We ran RPBE//rev-vdW-DF2 on the molybdenum (111) surface with adsorbed CH3C (slab area 1.2 × 10⁻¹⁴ cm² per cell) (remark: a forced packing, past saturation) and found that its mean formation energy per adsorbate (11.6 per nm², against CH4(g) and H2(g)) is 3.02 eV. When slip by 1/2[110] on (001) in ScN in Fm-3m (between atomic planes 2.25 Å apart) is calculated with PBEsol on r2SCAN geometries (remark: not checked against measurements), the unstable stacking fault energy (relaxed only along the normal) is 2492 mJ/m².